- MgLa2Rh4Si3 (P-4m2), neutral Si vacancy (5-fold site), 30-atom cell, from the pure elements: r2SCAN+rVV10 (remark: doubtful: it includes the strain energy of another functional's geometry) defect formation energy 3.4 eV
- Hf3ScN4 (No. 221), neutral vacant N site (VN) (next to 6 Hf), 32-atom supercell, referenced to the pure elements: r2SCAN meta-GGA (remark: doubtful) defect formation energy 3.8 eV
- ScHf3Te8 (C2/m), neutral Sc interstitial, 24-atom cell, from the pure elements: rVV10 defect formation energy -2.2 eV
- Sn4ZnRu (No. 140), neutral vacant Zn site (VZn), 24-atom supercell, referenced to the pure elements: PET-MAD-S 1.6 (machine-learned potential) defect formation energy -0.1 eV
- AlAu3Ba4 (No. 25), neutral antisite Al on the Au sublattice (AlAu) (site 2 of 3), 32-atom supercell, referenced to the pure elements: optPBE-vdW (remark: doubtful: it includes the strain energy of another functional's geometry) defect formation energy 1.4 eV
- Ni4PtIr3Si8 (No. 6), neutral vacant Si site (VSi) (site 6 of 8), 32-atom supercell, referenced to the pure elements: PET-OMat-S (machine-learned potential) defect formation energy 2.0 eV
- Ga2Ag3Au8 (No. 65), neutral vacant Ag site (VAg) (10-fold site), 26-atom supercell, referenced to the pure elements: r2SCAN meta-GGA defect formation energy 0.7 eV
- Bi2SnBa2 (No. 127), neutral interstitial H atom (H_i), 30-atom supercell, referenced to the pure elements: PET-OMAD-S (machine-learned potential) defect formation energy 0.2 eV
- ordered In0.5Al0.5P0.5As0.5 (No. 24), neutral vacant P site (VP), 32-atom supercell, referenced to the pure elements: HSE06 hybrid DFT (remark: doubtful: it includes the strain energy of another functional's geometry) defect formation energy 3.5 eV
- Al2Cu3Ag2 (No. 160), neutral vacant Cu site (VCu) (next to 3 Al and 9 Cu), 28-atom supercell, referenced to the pure elements: DFT (PBEsol) defect formation energy 1.1 eV
- Mg3Ga (P-6m2), neutral Ga vacancy, 48-atom cell, Mg-rich: SevenNet-0 (machine-learned potential) defect formation energy 0.3 eV
- GaAuSc (No. 187), neutral antisite Au on the Sc sublattice (AuSc) (site 2 of 2), 36-atom supercell, referenced to the pure elements: DFT (PBEsol) defect formation energy 2.1 eV
- ordered W0.375Mo0.625 (No. 99), neutral antisite W on the Mo sublattice (WMo) (site 1 of 4), in the tungsten-rich limit, using a cell of 32 atoms: SevenNet-l3i5 (machine-learned potential) defect formation energy -0.1 eV
- Ge5Se2Te3 (Cm), neutral Ge vacancy (site 5 of 5), 30-atom cell, from the pure elements: HSE06 hybrid DFT (remark: doubtful: it includes the strain energy of another functional's geometry) defect formation energy 0.6 eV
- ordered W0.75Mo0.25C (No. 187), neutral vacant C site (VC) (next to 3 Mo and 3 W), 32-atom supercell, referenced to the pure elements: rev-vdW-DF2 (remark: doubtful: it includes the strain energy of another functional's geometry) defect formation energy 2.8 eV
- Bi3Y4 (No. 220), neutral Bi self-interstitial (Bi_i), in the yttrium-rich limit, using a cell of 28 atoms: LAK (remark: doubtful: it includes the strain energy of another functional's geometry) defect formation energy 5.9 eV